Calculated properties

rutile stannic oxide, complex formed by Ga incorporated on the Sn sublattice and In incorporated on the Sn sublattice (Ga_Sn–In_Sn), charge -1, spin 1/2, about Cs symmetry, nucleus: Sn with 6 O at 2.05 to 2.09 Å, 3.61 Å from the atom with the most spin | DFT-HSE06 (remark: the isotropic part lacks core polarization) | a_iso(¹¹⁹Sn): 16.3 MHz | anisotropic ¹¹⁹Sn hyperfine coupling constant b (A∥ = a + 2b): -0.46 MHz